Computed values

When a defect pair of a substitutional B impurity at the C site and the O interstitial in 4H-silicon carbide (P63mc, hexagonal) (4H polytype, charge +1, on the C site with 4 Si at 1.89 Å, atom: O with 1 B at 1.38 Å and 2 Si at 1.75 to 1.76 Å, part of the defect) is calculated with DFT-r2SCAN, the ground-state Bader charge of O is -1.74 e.

When the isolated neutral Cr–Re diatomic system (lowest electronic state found, head-on collision, by centre-of-mass energy) is calculated with scalar-relativistic r²SCAN (remark: not checked against measurements; lacks spin-orbit coupling, which matters here), the internuclear separation at closest approach for E = 1 eV is 1.638 Å, the internuclear separation at closest approach for E = 3 eV is 1.553 Å, the internuclear separation at closest approach for E = 10 eV is 1.414 Å, the internuclear separation at closest approach for E = 30 eV is 1.250 Å and the internuclear separation at closest approach for E = 100 eV is 1.040 Å.